Task: estimate the HISS result for a Hf vacancy (V(Hf)) in HfZrO4 in Pc (spin magnetic moments of 1 and 0 μB in charge states -3 and -4, respectively) (remark: one charge is never the lowest (negative U); the host also self-traps holes; such barriers missed their lab check, and real ones can be far lower).
Answer: Marcus capture barrier (hole capture at charge -4) 0.04 eV

Task: estimate the HSE06 result for a C-for-O substitution (C(O)) in hexagonal La2O3 in P-3m1 (total magnetic moment 1 μB for q = +3 and 2 μB for q = +2, metastable configuration at q = +2) (remark: one charge is never the lowest (negative U); a lower electronic state was found; the carrier changes its orbital on the way; such barriers missed their lab check, and real ones can be far lower).
Answer: Marcus capture barrier (electron capture at charge +3) 0.00 eV

Task: estimate the HISS result for a C-for-Si substitution (C(Si)) in beta-Si3N4 in P63/m (spin magnetic moments of 0 and 1 μB in charge states -2 and -3, respectively) (remark: one charge is never the lowest (negative U); one vibration describes it poorly; the carrier changes its orbital on the way; from an extrapolated curve; such barriers missed their lab check, and real ones can be far lower).
Answer: Marcus capture barrier (electron capture at charge -2) 0.36 eV

Task: estimate the HISS result for a Cd-for-Zr substitution (Cd(Zr)) in monoclinic ZrO2 in P21/c (spin magnetic moments of 1 and 0 μB in charge states -1 and -2, respectively) (remark: one charge is never the lowest (negative U); the host also self-traps holes; such barriers missed their lab check, and real ones can be far lower).
Answer: Marcus capture barrier (hole capture at charge -2) 0.01 eV

Q: What does HISS give for Ag on Al's site in alpha-Al2O3 in R-3c (net spin 1 μB at charge +1 and 2 μB at charge 0) (remark: such barriers missed their lab check, and real ones can be far lower)?
A: The Marcus capture barrier (hole capture at charge 0) is 0.04 eV.

Task: estimate the r2SCAN result for an Au–C defect pair (Au(Si)–C(i)) in c-Si (spin magnetic moments of 2 and 1 μB in charge states +1 and 0, respectively) (remark: the same atoms are lower as another defect; the spin is unsure; such barriers missed their lab check, and real ones can be far lower).
Answer: Marcus capture barrier (electron capture at charge +1) 1.57 eV, classical capture barrier from the configuration-coordinate curves (hole capture at charge 0) 0.01 eV and Marcus capture barrier (hole capture at charge 0) 0.01 eV

Q: What does DD-r²SCAN give for N on O's site in HfSiO4 in I41/amd (net spin 2 μB at charge +3 and 1 μB at charge +2, in a metastable form at charge +2) (remark: one charge is never the lowest (negative U); the same atoms are lower as another defect; the spin is unsure; such barriers missed their lab check, and real ones can be far lower)?
A: The Marcus capture barrier (electron capture at charge +3) is 2.29 eV, the classical capture barrier from the configuration-coordinate curves (hole capture at charge +2) is 0.08 eV and the Marcus capture barrier (hole capture at charge +2) is 0.03 eV.

Q: What does HSE06 give for Y on Si's site in 4H-SiC in P63mc (on the quasi-cubic site of Si, net spin 0 μB at charge +1 and 1 μB at charge 0) (remark: the spin is unsure; may be a broken-symmetry spin state; the carrier changes its orbital on the way; such barriers missed their lab check, and real ones can be far lower)?
A: The Marcus capture barrier (hole capture at charge 0) is 0.01 eV.

Q: What does HISS give for a Si–vacancy defect pair (Si(Hf)–V(O)) in monoclinic HfO2 (O site with 3 Hf ligands, mean bond length 2.08 Å, net spin moment 0 μB when the charge is 0 and 1 μB when it is -1) (remark: one vibration describes it poorly; the carrier changes its orbital on the way; the host also self-traps holes; such barriers missed their lab check, and real ones can be far lower)?
A: The Marcus capture barrier (hole capture at charge -1) is 2.36 eV.

Q: What does HISS give for a N vacancy (V(N)) in h-BN (spin magnetic moments of 0 and 1 μB in charge states +1 and 0, respectively) (remark: such barriers missed their lab check, and real ones can be far lower)?
A: The Marcus capture barrier (hole capture at charge 0) is 2.45 eV.

Task: estimate the HSE06 result for a Fe-for-Si substitution (Fe(Si)) in Si2N2O in Cmc21 (spin magnetic moments of 4 and 5 μB in charge states 0 and -1, respectively) (remark: such barriers missed their lab check, and real ones can be far lower).
Answer: Marcus capture barrier (hole capture at charge -1) 0.03 eV

Q: What does HISS give for a Tc-for-Ti substitution (Tc(Ti)) in rutile TiO2 in P42/mnm (spin magnetic moments of 1 and 2 μB in charge states +2 and +1, respectively) (remark: depends on the cell's size; such barriers missed their lab check, and real ones can be far lower)?
A: The Marcus capture barrier (electron capture at charge +2) is 0.61 eV.

Task: estimate the DD-r²SCAN result for a Sn-for-Mg substitution (Sn(Mg)) in MgO in Fm-3m (spin magnetic moments of 1 and 0 μB in charge states +1 and 0, respectively) (remark: one charge is never the lowest (negative U); such barriers missed their lab check, and real ones can be far lower).
Answer: Marcus capture barrier (electron capture at charge +1) 0.39 eV

Q: What does r2SCAN give for a Ge–vacancy defect pair (Ge(Al)–V(N)) in wurtzite AlN in P63mc (spin magnetic moments of 0 and 1 μB in charge states +2 and +1, respectively) (remark: such barriers missed their lab check, and real ones can be far lower)?
A: The Marcus capture barrier (electron capture at charge +2) is 0.66 eV, the classical capture barrier from the configuration-coordinate curves (hole capture at charge +1) is 0.83 eV and the Marcus capture barrier (hole capture at charge +1) is 0.52 eV.

Task: estimate the HISS result for a Tc-for-Cd substitution (Tc(Cd)) in zinc blende CdTe in F-43m (spin magnetic moments of 4 and 5 μB in charge states +1 and 0, respectively) (remark: the spin is unsure; from an extrapolated curve; such barriers missed their lab check, and real ones can be far lower).
Answer: Marcus capture barrier (electron capture at charge +1) 2.34 eV, classical capture barrier from the configuration-coordinate curves (hole capture at charge 0) 0.04 eV and Marcus capture barrier (hole capture at charge 0) 0.05 eV

Q: What does HSE06 give for a N–vacancy defect pair (N(O)–V(O)) in β-Ga2O3 in C2/m (O sites: CN = 4 to Ga, d_avg = 2.01 Å, and CN = 3 to Ga, d_avg = 1.87 Å, M = 1 μB (q = 0), 0 μB (q = -1), metastable at q = 0) (remark: one charge is never the lowest (negative U); the host also self-traps holes; such barriers missed their lab check, and real ones can be far lower)?
A: The Marcus capture barrier (hole capture at charge -1) is 0.19 eV.

Q: What does HSE06 give for a Sc-for-Ge substitution (Sc(Ge)) in rutile GeO2 in P42/mnm (spin magnetic moments of 1 and 0 μB in charge states 0 and -1, respectively) (remark: from an extrapolated curve; such barriers missed their lab check, and real ones can be far lower)?
A: The Marcus capture barrier (electron capture at charge 0) is 1.36 eV, the classical capture barrier from the configuration-coordinate curves (hole capture at charge -1) is 0.13 eV and the Marcus capture barrier (hole capture at charge -1) is 0.16 eV.

Task: estimate the HSE06 result for a Re-for-Zn substitution (Re(Zn)) in wurtzite ZnO (spin magnetic moments of 1 and 2 μB in charge states +4 and +3, respectively) (remark: an unsure charge correction; the carrier changes its orbital on the way; such barriers missed their lab check, and real ones can be far lower).
Answer: Marcus capture barrier (electron capture at charge +4) 0.54 eV, classical capture barrier from the configuration-coordinate curves (hole capture at charge +3) 0.21 eV and Marcus capture barrier (hole capture at charge +3) 0.20 eV

Q: What does r2SCAN give for a Ge–Li defect pair (Ge(Ga)–Li(Ga)) in wurtzite GaN in P63mc (spin magnetic moments of 1 and 0 μB in charge states 0 and -1, respectively) (remark: from an extrapolated curve; such barriers missed their lab check, and real ones can be far lower)?
A: The Marcus capture barrier (electron capture at charge 0) is 1.25 eV, the classical capture barrier from the configuration-coordinate curves (hole capture at charge -1) is 0.00 eV and the Marcus capture barrier (hole capture at charge -1) is 0.01 eV.

Task: estimate the HSE06 result for a Ru-for-Ti substitution (Ru(Ti)) in antiferrodistortive SrTiO3 (spin magnetic moments of 2 and 1 μB in charge states 0 and -1, respectively) (remark: the carrier changes its orbital on the way; depends on the cell's size; may include a distortion of the host itself; such barriers missed their lab check, and real ones can be far lower).
Answer: Marcus capture barrier (electron capture at charge 0) 0.01 eV and Marcus capture barrier (hole capture at charge -1) 0.69 eV

Task: estimate the DD-r²SCAN result for Sn on Ga's site next to interstitial F in InGaZnO4 in P2/m (with its cations ordered, net spin 1 μB at charge +1 and 0 μB at charge 0) (remark: one vibration describes it poorly; from an extrapolated curve; such barriers missed their lab check, and real ones can be far lower).
Answer: Marcus capture barrier (electron capture at charge +1) 0.21 eV, classical capture barrier from the configuration-coordinate curves (hole capture at charge 0) 0.01 eV and Marcus capture barrier (hole capture at charge 0) 0.03 eV

Task: estimate the r2SCAN result for N on O's site in bixbyite In2O3 in Ia-3 (net spin 2 μB at charge +3 and 1 μB at charge +2) (remark: the host also self-traps holes; from an extrapolated curve; such barriers missed their lab check, and real ones can be far lower).
Answer: Marcus capture barrier (hole capture at charge +2) 0.09 eV

Task: estimate the r2SCAN result for a vacancy of Al in zinc-blende AlAs in F-43m (net spin 2 μB at charge -1 and 1 μB at charge -2) (remark: the spin is unsure; other motions may carry the capture; such barriers missed their lab check, and real ones can be far lower).
Answer: Marcus capture barrier (hole capture at charge -2) 0.61 eV

Task: estimate the HISS result for a Ge-for-Zn substitution (Ge(Zn)) in zinc blende ZnSe (spin magnetic moments of 0 and 1 μB in charge states +2 and +1, respectively) (remark: such barriers missed their lab check, and real ones can be far lower).
Answer: Marcus capture barrier (electron capture at charge +2) 0.25 eV, classical capture barrier from the configuration-coordinate curves (hole capture at charge +1) 0.31 eV and Marcus capture barrier (hole capture at charge +1) 0.23 eV